According to rVV10, AgGeSeS2 in C2/m (biaxially strained by +1.5% in the (001) plane) has a DOS within ~0.2 eV of EF of 0.581 states/eV per atom, an E_strained − E_unstrained of 1.465 meV per atom and an avg. in-plane stress (+ = tension) of 0.689 GPa.